First-principles data

1. an isolated pair of neutral Y and Hf atoms, lowest electronic state found, classical scattering by the repulsive part of the potential, Hf striking Y at rest, by laboratory energy: scalar-relativistic r2SCAN (remark: not checked against measurements) Sn at 301 eV 664 eV Å², Sn at 902 eV 1290 eV Å², Sn at 3008 eV 2440 eV Å², Sn at 9023 eV 4080 eV Å²
2. an isolated pair of neutral S and Mn atoms, lowest electronic state found, classical scattering by the repulsive part of the potential, Mn striking S at rest, by laboratory energy: scalar-relativistic r2SCAN (remark: not checked against measurements) Sn at 271 eV 378 eV Å², Sn at 814 eV 685 eV Å², Sn at 2714 eV 1130 eV Å², Sn at 8141 eV 1560 eV Å²
3. isolated system of one neutral potassium atom and one neutral rubidium atom, lab energies for K on stationary Rb, classical scattering off the repulsive wall of the lowest electronic state found: scalar-relativistic r2SCAN (remark: not checked against measurements) Sn at 146 eV 288 eV Å², Sn at 437 eV 485 eV Å², Sn at 1457 eV 765 eV Å², Sn at 4372 eV 1100 eV Å²
4. an isolated pair of neutral Na and Zr atoms, lowest electronic state found, classical scattering by the repulsive part of the potential, Na striking Zr at rest, by laboratory energy: scalar-relativistic r2SCAN (remark: not checked against measurements) Sn at 125 eV 139 eV Å², Sn at 376 eV 230 eV Å², Sn at 1252 eV 381 eV Å², Sn at 3756 eV 525 eV Å²
5. an isolated pair of neutral Ta and Tl atoms, lowest electronic state found, classical scattering by the repulsive part of the potential, Tl striking Ta at rest, by laboratory energy: scalar-relativistic r2SCAN (remark: not checked against measurements) Sn at 213 eV 620 eV Å², Sn at 639 eV 1210 eV Å², Sn at 2129 eV 2390 eV Å², Sn at 6388 eV 4200 eV Å²
6. isolated system of one neutral antimony atom and one neutral hafnium atom, lab energies for Sb on stationary Hf, classical scattering off the repulsive wall of the lowest electronic state found: scalar-relativistic r2SCAN (remark: not checked against measurements) Sn at 168 eV 456 eV Å², Sn at 505 eV 876 eV Å², Sn at 1682 eV 1660 eV Å², Sn at 5047 eV 2810 eV Å²
7. isolated system of one neutral palladium atom and one neutral platinum atom, lab energies for Pd on stationary Pt, classical scattering off the repulsive wall of the lowest electronic state found: scalar-relativistic r2SCAN (remark: not checked against measurements) Sn at 155 eV 369 eV Å², Sn at 464 eV 734 eV Å², Sn at 1546 eV 1450 eV Å², Sn at 4637 eV 2470 eV Å²
8. isolated system of one neutral phosphorus atom and one neutral argon atom, lab energies for Ar on stationary P, classical scattering off the repulsive wall of the lowest electronic state found: scalar-relativistic r2SCAN (remark: not checked against measurements) Sn at 229 eV 380 eV Å², Sn at 687 eV 628 eV Å², Sn at 2290 eV 897 eV Å², Sn at 6869 eV 1150 eV Å²
9. isolated system of one neutral tantalum atom and one neutral gold atom, lab energies for Ta on stationary Au, classical scattering off the repulsive wall of the lowest electronic state found: scalar-relativistic r2SCAN (remark: not checked against measurements) Sn at 192 eV 518 eV Å², Sn at 576 eV 1050 eV Å², Sn at 1919 eV 2110 eV Å², Sn at 5756 eV 3730 eV Å²
10. isolated system of one neutral gallium atom and one neutral strontium atom, lab energies for Ga on stationary Sr, classical scattering off the repulsive wall of the lowest electronic state found: scalar-relativistic r2SCAN (remark: not checked against measurements) Sn at 180 eV 381 eV Å², Sn at 539 eV 685 eV Å², Sn at 1796 eV 1250 eV Å², Sn at 5387 eV 1980 eV Å²
11. isolated system of one neutral oxygen atom and one neutral zirconium atom, lab energies for O on stationary Zr, classical scattering off the repulsive wall of the lowest electronic state found: scalar-relativistic r2SCAN (remark: not checked against measurements) Sn at 118 eV 75.7 eV Å², Sn at 353 eV 142 eV Å², Sn at 1175 eV 235 eV Å², Sn at 3526 eV 314 eV Å²
12. isolated system of one neutral sodium atom and one neutral silicon atom, lab energies for Si on stationary Na, classical scattering off the repulsive wall of the lowest electronic state found: scalar-relativistic r2SCAN (remark: not checked against measurements) Sn at 222 eV 258 eV Å², Sn at 666 eV 439 eV Å², Sn at 2222 eV 616 eV Å², Sn at 6665 eV 732 eV Å²